a-In-Ga-O (cation ratio In:Ga = 1:2), Ga atom (bonded to 5 O; 3.68 Å from the defect) at interstitial H (charge -1; as a hydroxyl; nearest metals Ga at 2.4 Å, Ga at 2.5 Å, Ga at 2.5 Å, In at 2.9 Å and Ga at 3.2 Å) by r2SCAN (remark: such values missed their lab check; a learned potential made the glass; metals trap two of the electrons, and in HSE06 such forms are almost never as stable as charge +1; the sign means little, as η is near 1) => nuclear quadrupole coupling constant C_Q of ⁷¹Ga -14.4 MHz, asymmetry parameter of the nuclear quadrupole interaction 0.95